BSE on r²SCAN run on Ba4CaCu2O6(CO3) (space group Amm2), element: O, site: O6 finished: BSE depth of the lowest-energy O K-edge XAS peak below the CBM = 2.1 eV, X-ray linear dichroism (XLD) at the oxygen K edge = 4.86 Mb
r²SCAN+rVV10 run on Sb3Se4 (space group C2/m), (201) surface finished: γ_surf = 0.1 J m-2
r²SCAN+rVV10, from the Fermi surface run on Tl4Pb4Sn (space group I4/mmm) finished: directionally averaged Drude plasma energy = 5.83 eV
r2SCAN run on Co3Pt7 (space group C2/m) finished: largest local moment = 2.27 Bohr magnetons, magnetic polarization J = 0.72 T, absolute value of the spin polarization at EF = 25 %, energy of the lowest non-ferromagnetic order relative to the ferromagnetic state = 30 meV per magnetic atom
G0W0 with spin-orbit coupling run on Zr7O11N2 (space group P1) finished: theoretical Eg = 4.9 eV
r2SCAN run on Sc2AlSi (space group Amm2) finished: enthalpy of formation = -0.7 eV atom⁻¹
HSEsol, of the electrons alone, at long wavelengths run on GaAlSb2 (space group P-4m2) finished: optical anisotropy Δn = 0.002, refractive index n = 3.422
r²SCAN+rVV10 run on RbK2Ag3P2 (space group R-3m) finished: κph,a (300 K, r2SCAN BTE) = 1.31 W/(m K), component of the lattice thermal conductivity tensor along b at 300 K (DFT-r2SCAN, BTE) = 1.31 W/(m K), c-axis lattice thermal conductivity at 300 K from the Boltzmann transport equation with r2SCAN = 1.32 W/(m K), phonon MFP at 50% of cumulative κL at 300 K from the Boltzmann transport equation with r2SCAN = 19.2 nm, κL (avg., isotopically pure, 300 K, r2SCAN-BTE) = 1.32 W/(m K), four-phonon (4ph) share of scattering among the phonons responsible for heat transport at 300 K from the Peierls–Boltzmann equation in r2SCAN = 18.0 %
r2SCAN run on InGeTe3 (space group P-31m) finished: mean atomic volume = 34 Å^3/atom
r2SCAN run on InNb3N4 (space group Pm-3m) finished: flat-surface solar absorptance = 23 %, luminous transmittance in daylight (10 nm film) = 55 %, plasmonic figure of merit −ε′/ε″ at 800 nm = 2.86, reflectivity at 800 nm = 89 %
optB86b-vdW run on CdSbP (space group P3m1) finished: enthalpy of formation = 0.1 eV atom⁻¹
r2SCAN run on Mg3Zn2Ga3 (space group Cmcm) finished: modulus of rigidity (G) = 22 GPa, Young's modulus (Y) = 59 GPa
r2SCAN run on AlB2-type ScB2 finished: median-to-maximum ratio of the plasma frequencies along the three principal axes = 1, luminous transmittance in daylight (10 nm film) = 37 %, plasmonic figure of merit −ε′/ε″ at 633 nm = 0.00, reflectivity at 633 nm = 34 %, difference in %R between polarizations (λ = 633 nm) = 6 points
PBEsol run on ScHf3N4 (space group Pm-3m), compare: mixture finished: PBEsol equilibrium volume = 11.30 Å^3/atom, PBEsol formation energy = -1.978 eV atom⁻¹
HSE06 run on BaRh2Si9 (space group C2/c) finished: phonon mean free path at 50% cumulative lattice thermal conductivity at 300 K (BTE, HSE06) = 79.9 nm, fraction of the scattering of heat-carrying phonons arising from four-phonon (4ph) processes in an HSE06 Boltzmann transport calculation at 300 K = 4.8 %
r2SCAN run on FeCo4Ni7 (space group P-1) finished: bulk modulus = 215 GPa